Simulation summary

PBE predicts that KNaNiF4 (space group #42) ((110) plane strained biaxially by -2%) has a net moment of 0.00 μB/atom.
PBE predicts that FePtP (space group #189) has a net moment of 0.82 μB/atom.
r²SCAN predicts that a sheet of Zr2VWSe8 (on the lattice of Zr2VWS8) (remark: doubtful) has a net moment of 0.16 μB/atom.
PBEsol predicts that Ni (space group Fm-3m) has a net moment of 0.62 μB/atom. Measurements on it find a saturation moment per atom of 0.6 μB (fcc).